| crystal | space group | system | functional | remark | result |
|---|---|---|---|---|---|
| scheelite-type CaMoO<sub>4</sub> | I4<sub>1</sub>/a | W-for-Ca substitution (W<sub>Ca</sub>), on 1 of 4 sublattice sites | optPBE-vdW | doubtful: the moment doesn't fit the electron count, so bands are partly filled on this k-mesh | net spin magnetisation per cell 1.406 Bohr magnetons; largest local magnetic moment (spin contribution) 0.790 Bohr magnetons |
| Mg2ZnSi | - | (010) film, about 8 Å thick (on the ordered crystal's own axes), with Cd for the outermost Mg | DFT-r2SCAN | - | electronic density of states near the Fermi level (within about 0.2 eV) 0.408 states/eV per atom |
| K6O2Se | P-31m | (11-20) surface, 13.8 Å film | HISS+SOC | - | conduction band minimum below the vacuum level 0.8 eV |
| tetragonal Ge<sub>2</sub>Ru<sub>2</sub>Sm | I4/mmm | - | DFT-PBEsol | - | enthalpy of formation -0.6 eV/atom |